We ran r2SCAN on tetragonal dititanium nitride (Ti2N) [P4_2/mnm, no. 136] (anti-rutile-type structure, in tension along [001], other stresses relaxed) (remark: this method missed its lab check) and found that its ideal tensile strength (first peak of the true stress) is 41.9 GPa and its ratio of the ideal strength to the Young's modulus is 0.100.